Calculated properties

Within HSE06, AlF3 in P-1, No. 2 is found to have a calculated band-gap energy of 8.96 eV. As measured, AlF3 (R-3c) has a band gap of 11.0 eV (approximate value).
Within r2SCAN, Fe3Te4 in Fd-3m is found to have a magnetic moment per atom of 0.46 μ_B/atom.
Within r2SCAN+U+rVV10, MnAlI3 in R-3 is found to have a magnetic moment per atom of 0.00 μ_B/atom.
Within r2SCAN, the (331) SnIr2Nb3O surface in Fd-3m, No. 227 is found to have a surface energy γ of 1.87 J/m2.
the (010) TiMnN2 surface in Pna21, No. 33 was studied in r2SCAN, where its surface energy γ equals 1.84 J/m2.
Within r2SCAN, the (10-12) Zr3GaN2 surface in P63/mmc, No. 194 is found to have a WF of 3.74 eV.
the (001) Sn2Mg6NaK2RbO12 surface in C2/m, No. 12 (against: ZnO) was studied in HSE06, as a correction to r2SCAN+rVV10, where its HSE06 ionization potential equals 1.73 eV and its E_vac − EC (HSE06) equals -3.31 eV.
Within r2SCAN, ZnPd2Hf in Fm-3m, No. 225 is found to have a shear modulus of elasticity of 34 GPa and a Young's modulus (Y) of 95 GPa.
BaB2O4 in R3c was studied in HSE06, where its calculated minimum direct band gap equals 6.78 eV.
AuYBaTe3 in Cmcm, No. 63 was studied in the study of doping limits (r2SCAN+rVV10, against HSE06's band edges), where its n-type pinning energy below the CBM equals 0.73 eV.
Zn3Pt5 in Cmmm, No. 65 was studied in r2SCAN, where its density ρ equals 16.75 g/cm3, its cohesive energy of the solid equals 4.60 eV atom⁻¹ and its electronic density of states at the Fermi level N(EF) equals 0.522 per eV per atom.
Within r2SCAN, D0a AlCu3 is found to have a volume per atom of 12.0 Å^3/atom.
Within r2SCAN+rVV10, Zn6HgO7 in R3, No. 146 is found to have a compression modulus of 144 GPa.
Within r2SCAN, Mn3Sb in P63/mmc, No. 194 is found to have a calculated band-gap energy of 0.00 eV.
Fe2MnGe in P21/m was studied in r2SCAN, where its volume per atom equals 12.8 Å^3/atom.
Al7ZnRu5 in P4/nmm, No. 129 was studied in r2SCAN, where its density ρ equals 7.16 g/cm3, its energy above the convex hull of competing phases equals 29 meV/atom, its cohesive energy of the solid equals 5.15 eV atom⁻¹ and its electronic density of states at the Fermi level N(EF) equals 0.25 per eV per atom.